First-principles data

When a top Zr atom (originally bonded to 6 F) carrying 2 OCH3 (the surface has 2 F fewer) on β-ZrF₄(1̄11) surface (surface unit cell of 1.80 nm²) is calculated with r2SCAN+rVV10, the Bader atomic charge of Zr is 2.79 e, the total Bader charge on the ligands is -1.12 e, the outward shift of the Zr atom is -0.04 Å, the shortest bond distance from the Zr atom to the surface is 2.03 Å and the number of unbroken bonds between the Zr atom and the surface is 4.
When a top Zr atom (originally bonded to already come out onto the surface, 6.4 Å from its site, and has 6 F) carrying 2 Me2amd (the surface has 2 F fewer; Me2amd = N,N'-dimethylacetamidinate) on fluorinated monoclinic ZrO2(-111), with 18.0 F per nm² (in a rebuilt form of the surface, 1.33 nm² cell) is calculated with r2SCAN+rVV10 (remark: includes a rearrangement of the surface; the surface has many rebuilt forms, and lower ones may exist; the surface is metastable, as it has a lower form), the Bader atomic charge of Zr is 2.63 e, the total Bader charge on the ligands is -0.89 e, the outward shift of the Zr atom is -0.30 Å, the shortest bond distance from the Zr atom to the surface is 2.17 Å and the number of unbroken bonds between the Zr atom and the surface is 3.